First-principles data

HfTiB4(100) (#119), 4.8 Å film by PBEsol → surface energy 4.05 J/m²
Ir2NiO6(001) (#136), 18.5 Å film by PBEsol → surface energy 2.96 J/m²
Na5BrI4(100) (#139), 9.0 Å film by r2SCAN → surface energy 0.23 J/m²
Cs2Rh2NiS4 (Fmmm), (110) surface, 7.6 Å film by MACE-MPA-0 (machine-learned potential) → surface energy 0.70 J/m²
IrPdSi2 (P21/m), (110) surface, 8.8 Å film by HSE06 (remark: doubtful: it includes the strain energy of another functional's geometry) → surface energy 2.02 J/m²
Pd2In(110) (#12), 7.4 Å film by BEEF-vdW (remark: doubtful: it includes the strain energy of another functional's geometry) → surface energy 1.27 J/m²
Ta2Mo5 (R-3m), (10-11) surface, 3.8 Å film by PET-OMat-S (machine-learned potential) → surface energy 2.87 J/m²
NiCu5(010) (#38), 3.8 Å film by vdW-DF2 (remark: doubtful: it includes the strain energy of another functional's geometry) → surface energy 1.07 J/m²